Relaxed structures from a DFT study of a Si vacancy near the interface of Al2O3 on 4H-SiC(0001)

They can include metastable forms and reference structures, such as a clean host or a free molecule. Learned potentials proposed many of the starting structures, and made any amorphous part.

A periodic cell (Al100C150H8O162Si149, charge -4), relaxed in HSE06:
569
Lattice="10.6706 11.0892 0 -11.5242 11.0892 0 0.2194 0.2714 24.2736" pbc="T T T"
C -3.355 11.88 0.111
C 7.743 11.874 0.131
C -0.781 3.073 0.23
C -3.792 3.735 0.222
C 4.268 4.436 0.172
C -4.62 6.641 0.223
C 0.429 8.197 0.22
C -2.424 8.907 0.244
C -5.519 9.619 0.168
C 5.579 9.617 0.19
C -1.202 14.164 0.218
C -4.22 14.828 0.213
C 3.845 15.514 0.183
C -5.046 17.735 0.236
C 0.005 19.287 0.221
C 0.05 0.081 0.296
C -7.676 7.501 0.261
C 3.421 7.506 0.283
C -8.516 10.468 0.274
C 2.579 10.468 0.28
C -0.374 11.171 0.279
C -6.359 12.599 0.299
C 4.739 12.595 0.325
C -2.849 19.99 0.258
C 2.204 2.327 0.369
C 1.281 5.228 0.375
C -1.647 5.972 0.435
C 1.777 13.416 0.38
C 0.855 16.318 0.375
C -2.073 17.057 0.437
Si -2.499 2.512 0.806
Si -6.365 6.183 0.781
Si 4.729 6.179 0.786
Si -4.216 8.395 0.8
Si 6.889 8.387 0.806
Si -5.049 11.349 0.835
Si 6.05 11.344 0.819
Si -2.924 13.596 0.805
Si 0.455 1.831 0.9
Si -3.376 5.444 0.921
Si 1.695 7.006 0.885
Si -7.176 9.195 0.908
Si 3.912 9.199 0.915
Si -10.222 9.893 0.904
Si 0.861 9.893 0.9
Si -2.103 10.679 0.857
Si 8.998 10.669 0.869
Si 0.02 12.919 0.896
Si -5.931 14.345 0.855
Si 5.171 14.349 0.858
Si -3.802 16.52 0.926
Si 1.277 18.095 0.886
Si 2.628 4.044 1.013
Si -1.2 7.697 1.008
Si -8.034 12.154 0.989
Si 3.053 12.152 0.995
Si 2.198 15.135 1.015
Si -1.615 18.775 1.006
Si -0.4 4.735 1.069
Si -0.826 15.816 1.07
C -2.504 2.512 2.73
C -6.367 6.213 2.707
C 4.729 6.218 2.712
C -4.204 8.427 2.688
C 6.904 8.428 2.72
C -2.072 10.671 2.727
C -5.058 11.378 2.712
C 6.039 11.375 2.731
C -2.921 13.598 2.7
C -5.941 14.353 2.727
C 0.484 1.796 2.785
C -3.372 5.465 2.797
C 1.741 6.964 2.783
C -7.206 9.19 2.756
C 3.885 9.198 2.782
C -10.181 9.919 2.786
C 0.908 9.918 2.782
C 9.019 10.657 2.761
C 3.042 12.14 2.834
C -8.058 12.151 2.81
C 0.063 12.887 2.78
C 5.17 14.349 2.756
C -3.8 16.545 2.801
C 1.321 18.051 2.781
C 2.607 4.023 2.851
C -0.389 4.737 2.893
C -1.229 7.706 2.853
C 2.185 15.107 2.855
C -0.814 15.821 2.892
C -1.647 18.786 2.852
Si -1.229 1.295 3.402
Si -2.111 4.231 3.442
Si -5.085 4.994 3.396
Si 3.04 5.751 3.425
Si -2.959 7.219 3.432
Si 5.18 7.936 3.366
Si -5.912 7.956 3.361
Si -8.89 8.694 3.436
Si 2.177 8.688 3.42
Si -0.826 9.45 3.442
Si 7.315 10.15 3.384
Si -3.785 10.157 3.422
Si 4.338 10.903 3.42
Si -9.749 11.644 3.442
Si 1.318 11.64 3.426
Si -1.675 12.38 3.395
Si -4.638 13.11 3.411
Si 6.46 13.11 3.372
Si -7.608 13.861 3.439
Si 3.479 13.873 3.442
Si -5.514 16.053 3.412
Si 2.618 16.846 3.425
Si -3.367 18.273 3.419
Si -1.217 20.521 3.429
Si 0.906 3.505 3.469
Si 0.046 6.48 3.472
Si -6.749 10.905 3.471
Si 0.474 14.591 3.47
Si -2.545 15.289 3.459
Si -0.365 17.555 3.472
C -3.634 10.006 5.184
C -6.957 10.851 5.228
C -4.596 13.324 5.175
C 0.903 3.509 5.34
C -2.093 4.223 5.323
C 3.036 5.743 5.313
C 0.052 6.47 5.342
C -2.945 7.164 5.315
C -5.923 7.94 5.263
C 5.175 7.959 5.272
C 2.202 8.682 5.309
C -0.76 9.438 5.319
C 7.308 10.156 5.282
C 4.325 10.906 5.303
C 1.336 11.641 5.31
C -9.801 11.66 5.319
C -1.654 12.384 5.287
C 9.425 12.383 5.298
C 6.447 13.112 5.277
C -7.629 13.866 5.312
C 3.473 13.861 5.321
C 0.488 14.591 5.341
C -2.486 15.342 5.335
C -5.53 16.116 5.3
C 5.588 16.074 5.292
C 2.617 16.821 5.314
C -0.367 17.553 5.343
C -3.366 18.293 5.306
C 1.749 19.74 5.319
C -1.226 20.521 5.312
Si 0.47 1.779 5.936
Si 2.631 3.995 5.931
Si -0.381 4.739 5.943
Si -3.369 5.473 5.926
Si -6.343 6.246 5.92
Si 4.747 6.235 5.923
Si 1.76 6.96 5.943
Si -1.249 7.72 5.922
Si 6.879 8.431 5.916
Si -4.213 8.488 5.895
Si -7.18 9.229 5.903
Si 3.901 9.177 5.921
Si -10.169 9.918 5.925
Si 0.916 9.91 5.932
Si -2.14 10.647 5.893
Si 9.015 10.656 5.917
Si 6.031 11.388 5.912
Si -8.016 12.1 5.904
Si 3.036 12.135 5.924
Si 0.031 12.862 5.93
Si -2.999 13.587 5.9
Si 8.147 13.6 5.926
Si -5.879 14.319 5.891
Si 5.181 14.358 5.918
Si 2.189 15.099 5.938
Si -0.805 15.83 5.947
Si -3.802 16.55 5.917
Si 1.335 18.049 5.947
Si -1.655 18.79 5.927
C 0.476 1.781 7.823
C 2.617 4.004 7.821
C -0.381 4.738 7.828
C -3.362 5.481 7.812
C 4.746 6.231 7.817
C 1.759 6.954 7.829
C -1.235 7.71 7.809
C -4.229 8.435 7.809
C 6.873 8.436 7.807
C -7.206 9.173 7.822
C 3.892 9.179 7.82
C 0.917 9.907 7.82
C -2.091 10.66 7.801
C 9.008 10.658 7.804
C 6.021 11.385 7.8
C -8.061 12.136 7.808
C 3.04 12.135 7.81
C 0.055 12.864 7.819
C -2.953 13.603 7.811
C 8.143 13.605 7.817
C -5.911 14.357 7.801
C 5.186 14.357 7.808
C 2.192 15.091 7.826
C -0.8 15.824 7.832
C -3.788 16.574 7.807
C 4.325 17.314 7.817
C 1.336 18.034 7.836
C -1.656 18.794 7.808
C 0.487 20.995 7.818
C -5.085 11.377 7.976
Si -0.812 3.004 8.43
Si 1.335 5.223 8.449
Si -1.66 5.994 8.437
Si -4.633 6.729 8.447
Si 3.465 7.45 8.448
Si 0.468 8.183 8.442
Si -2.538 8.948 8.426
Si -5.49 9.711 8.44
Si -8.464 10.421 8.438
Si 2.609 10.415 8.448
Si -0.394 11.129 8.419
Si -3.436 11.862 8.411
Si 7.717 11.877 8.433
Si -6.311 12.592 8.395
Si 4.75 12.631 8.419
Si -9.317 13.356 8.432
Si 1.759 13.366 8.438
Si -1.259 14.083 8.42
Si -4.214 14.846 8.435
Si -7.182 15.571 8.422
Si 3.903 15.594 8.432
Si -2.085 17.069 8.436
Si -5.062 17.791 8.445
Si 3.046 18.558 8.445
Si 0.056 19.27 8.444
Si -2.942 20.018 8.431
Si -0.791 22.222 8.424
Si 5.599 9.66 8.454
Si 6.888 14.87 8.45
Si 0.903 16.315 8.458
C -0.831 2.991 10.314
C -1.638 6.004 10.315
C -4.627 6.696 10.348
C 3.454 7.451 10.349
C 0.483 8.169 10.345
C -2.529 8.941 10.322
C 8.574 8.939 10.313
C -0.366 11.118 10.313
C 7.691 11.871 10.334
C 4.752 12.642 10.295
C -6.372 12.67 10.311
C -1.248 14.081 10.309
C -7.196 15.588 10.328
C 3.904 15.577 10.332
C -2.066 17.093 10.315
C -5.058 17.796 10.337
C 0.06 19.257 10.347
C -0.798 22.21 10.311
C 1.329 5.211 10.361
C -5.519 9.63 10.407
C 5.586 9.655 10.365
C -8.484 10.432 10.365
C 2.613 10.43 10.359
C -3.379 11.882 10.362
C -9.334 13.378 10.357
C 1.773 13.372 10.356
C -4.198 14.889 10.371
C 6.898 14.885 10.37
C 0.903 16.295 10.37
C 3.028 18.53 10.355
Si 0.473 1.767 10.887
Si 2.631 4.007 10.93
Si -0.405 4.73 10.932
Si 4.762 6.221 10.929
Si -1.246 7.733 10.947
Si 3.875 9.168 10.947
Si 0.904 9.89 10.94
Si -2.103 10.665 10.898
Si 9.002 10.657 10.893
Si -5.125 11.394 10.93
Si 0.042 12.852 10.884
Si -2.963 13.588 10.885
Si 8.128 13.593 10.886
Si -5.904 14.356 10.906
Si 5.199 14.359 10.907
Si 2.201 15.095 10.936
Si -0.836 15.811 10.933
Si 4.338 17.312 10.935
Si -1.662 18.812 10.948
Si 0.488 20.981 10.94
Si -3.305 5.541 11.028
Si 1.75 6.925 10.955
Si -4.231 8.423 11.006
Si 6.877 8.419 10.989
Si -7.216 9.166 10.958
Si 5.976 11.384 10.971
Si -8.031 12.172 10.953
Si 3.062 12.161 10.95
Si -3.738 16.626 11.023
Si 1.331 18.011 10.959
H 0.478 1.713 12.366
H 4.727 6.203 12.423
H 0.071 12.804 12.363
H 4.298 17.27 12.43
O -0.501 4.657 12.518
O -1.995 10.717 12.546
O 9.075 10.74 12.532
O -0.952 15.744 12.52
O 2.79 4.03 12.621
O 1.838 6.879 12.625
O -1.337 7.892 12.613
O -4.168 8.251 12.608
O 6.916 8.292 12.591
O -7.385 9.259 12.627
O 3.747 9.26 12.607
O 0.892 9.693 12.594
O 5.747 11.436 12.606
O -5.349 11.473 12.601
O 3.213 12.258 12.636
O 8.007 13.532 12.556
O -3.066 13.56 12.569
O -5.895 14.309 12.595
O 5.198 14.287 12.587
O 2.366 15.111 12.625
O 1.413 17.966 12.632
O -1.776 18.994 12.608
O 0.447 20.789 12.595
O -3.06 5.671 12.67
O -7.905 12.265 12.65
O -3.525 16.805 12.659
Al -2.957 7.415 13.55
Al 4.24 10.836 13.461
Al -6.853 10.858 13.451
Al -7.473 14.015 13.524
Al 3.617 14.015 13.536
Al -3.403 18.512 13.535
Al -1.751 4.122 13.63
Al 2.02 8.495 13.649
Al -2.172 15.156 13.636
Al 1.616 19.606 13.64
Al -0.938 9.447 13.663
Al -1.957 12.129 13.734
Al 9.129 12.146 13.731
Al -4.618 13.432 13.714
Al 6.483 13.457 13.742
Al -1.365 20.538 13.664
Al 2.553 5.42 13.912
Al 2.13 16.524 13.909
O -0.79 2.629 14.136
O -1.188 13.693 14.141
O -0.634 11.117 14.43
O 10.445 11.123 14.421
O -3.36 3.774 14.591
O -2.378 8.892 14.62
O 2.726 10.139 14.598
O -8.382 10.15 14.611
O -3.561 12.111 14.595
O 7.526 12.122 14.598
O -6.389 13.057 14.635
O 4.715 13.061 14.636
O -3.785 14.848 14.591
O -2.82 19.993 14.61
O 3.931 4.4 14.725
O 2.876 7.083 14.72
O 3.512 15.492 14.725
O 2.457 18.179 14.723
O 0.49 8.804 14.77
O 0.06 19.904 14.77
Al -10.036 11.012 14.868
Al 1.075 11.011 14.868
O -9.543 12.727 14.92
O 1.585 12.728 14.909
O 1.267 4.539 14.955
O -1.327 5.223 15.046
O 0.852 15.627 14.953
O -1.747 16.283 15.043
Al 0.687 2.788 15.053
O -5.962 10.492 15.144
O 5.14 10.488 15.142
Al 0.284 13.874 15.055
O -3.458 6.817 15.241
O -3.875 17.906 15.233
Al -3.124 5.139 15.715
Al -3.54 16.222 15.699
Al -4.417 11.193 15.773
Al 6.68 11.193 15.777
Al 0.145 5.48 15.969
Al -0.278 16.565 15.963
Al -7.291 9.627 16.06
Al 3.814 9.62 16.061
Al -2.945 8.385 16.216
Al -6.792 12.459 16.23
Al 4.305 12.462 16.233
Al -3.369 19.472 16.209
Al -7.092 15.471 16.409
Al 4.005 15.477 16.413
Al 2.831 7.161 16.473
Al 2.404 18.256 16.475
O -0.162 2.399 16.644
O 0.962 6.895 16.601
Al 0.368 8.624 16.593
O -10.535 10.659 16.632
O 0.576 10.658 16.63
O -0.563 13.487 16.645
O 0.533 17.985 16.593
Al -0.059 19.715 16.59
O -6.578 8.013 16.829
O 4.525 8.009 16.822
O 2.307 8.879 16.849
O -5.315 15.463 16.769
O 5.784 15.463 16.772
O -8.796 8.882 16.855
O -3.736 10.017 16.887
O 7.363 10.019 16.889
O -5.133 12.475 16.89
O 5.964 12.476 16.894
O -7.637 11.124 17.035
O 3.466 11.12 17.029
O -7.49 13.854 17.13
O 3.61 13.857 17.133
O -1.394 8.46 17.159
O -1.822 19.548 17.156
O -2.21 5.075 17.316
O 3.241 5.534 17.262
O -2.635 16.165 17.31
O 2.815 16.625 17.263
Al 0.221 0.942 17.55
O 0.344 4.71 17.633
Al -0.195 12.029 17.552
O -0.079 15.802 17.632
O -3.817 7.452 17.712
Al -4.686 14.038 17.694
Al 6.406 14.039 17.704
O -4.239 18.543 17.707
Al -1.067 3.577 17.759
Al -1.488 14.665 17.751
Al -9.189 10.439 17.859
Al 1.916 10.433 17.86
O -3.001 13.731 18.086
O 8.089 13.733 18.098
Al -5.48 7.786 18.211
Al 5.624 7.784 18.203
Al 1.876 5.164 18.417
Al -2.467 6.484 18.361
O -9.697 12.184 18.375
O 1.412 12.177 18.375
Al 1.45 16.256 18.419
Al -2.892 17.57 18.355
O -1.448 11.243 18.53
O 9.638 11.245 18.533
O 0.584 9.058 18.63
Al -8.258 13.19 18.571
Al 2.841 13.192 18.576
O 0.15 20.147 18.633
Al -3.97 10.313 18.676
Al 7.132 10.313 18.678
O -5.555 9.489 18.885
O 5.547 9.486 18.885
Al -1.195 9.068 18.989
Al -1.625 20.148 18.989
O -0.482 2.638 19.249
O 2.364 3.547 19.2
O -0.904 13.727 19.243
O 1.939 14.637 19.199
O -1.282 7.233 19.422
O -8.411 10.004 19.355
O 2.7 9.99 19.351
Al -2.382 12.557 19.398
Al 8.712 12.558 19.404
O -5.374 14.555 19.363
O 5.72 14.555 19.372
O -1.711 18.321 19.422
O -5.746 6.468 19.527
O 5.355 6.467 19.519
O -4.148 11.9 19.53
O 6.944 11.898 19.542
O -6.93 12.277 19.481
O 4.169 12.276 19.483
O -2.908 9.298 19.604
O 8.189 9.299 19.613
O 1.692 6.429 19.684
Al -6.795 10.465 19.68
Al 4.31 10.465 19.681
O 1.265 17.519 19.687
O -2.976 5.516 19.762
Al 1.778 8.417 19.85
O -3.401 16.605 19.757
Al 1.352 19.511 19.847
Al -4.633 5.126 19.957
Al -5.056 16.211 19.951
Al 1 2.84 20.126
Al 0.573 13.934 20.125
Al -5.632 13.156 20.47
Al 5.465 13.153 20.476
O -7.716 8.133 20.598
O 3.374 8.123 20.618
Al -1.673 6.291 20.93
O -0.892 9.716 20.927
Al -2.102 17.376 20.93
O -1.322 20.8 20.945
O -10.02 12.459 21.05
O 1.084 12.462 21.039
Al -6.679 6.902 21.095
Al 4.425 6.891 21.079
O 0.674 4.183 21.202
O 9.179 12.25 21.205
O -1.915 12.253 21.199
O 0.251 15.274 21.201
Al 1.503 5.809 21.437
Al -2.574 9.194 21.411
Al 8.521 9.188 21.42
O -6.587 10.319 21.439
O 4.514 10.314 21.44
Al 1.078 16.902 21.441
O 1.364 9.082 21.532
Al -0.383 11.356 21.499
Al 10.715 11.354 21.506
O 0.938 20.162 21.53
O 3.416 5.468 21.601
O -7.123 13.649 21.605
O 3.977 13.64 21.615
O 2.994 16.553 21.604
O -0.077 6.846 21.73
O -2.819 7.404 21.707
O -0.508 17.932 21.734
O -3.25 18.489 21.711
O -4.649 5.15 21.785
O -4.327 13.434 21.777
O 6.769 13.43 21.792
O -5.077 16.24 21.78
O -5.363 7.883 21.856
O 5.731 7.873 21.862
O -1.854 4.698 22.015
O -3.827 10.364 21.95
O 7.266 10.357 21.971
O -2.279 15.787 22.008
Al -8.072 9.328 22.057
Al 3.024 9.328 22.059
Al -8.555 12.534 22.15
Al 2.531 12.529 22.152
Al -3.274 12.037 22.393
Al 7.825 12.032 22.395
Al -3.444 3.961 22.536
Al -5.337 9.605 22.498
Al 5.752 9.589 22.505
Al -3.869 15.045 22.534
Al -4.21 6.792 22.582
Al 0 8.514 22.562
Al -7.598 15.155 22.638
Al 3.502 15.153 22.64
Al -4.638 17.87 22.588
Al -0.426 19.6 22.561
Al -0.261 4.224 22.756
Al -0.686 15.315 22.754
O -8.353 10.956 23.035
O 2.765 10.959 23.046
O -7.585 8.009 23.111
O 3.532 8.047 23.14
O -1.724 9.148 23.112
O -0.002 11.444 23.137
O -2.161 20.227 23.127
O 2.585 2.828 23.18
O 1.22 5.276 23.23
O -11.149 11.435 23.153
O 2.172 13.908 23.194
O 0.803 16.363 23.229
H -6.158 12.86 23.481
H 4.933 12.86 23.506
H -1.379 6.293 23.621
H -1.808 17.375 23.622
